[r²SCAN+rVV10] F/Ge(100), coverage 7.8 F nm⁻², adsorbed on the clean p(2×2) buckled-dimer reconstruction, A = 1.28 nm² per surface cell (remark: a rebuilt layer, which a real surface needn't reach; from a provisional projection): mean F-Ge ICOHP (added F bonded to 1 Ge) = -7.32 eV, mean F-Ge bond order ICOBI (added F bonded to 1 Ge) = 0.72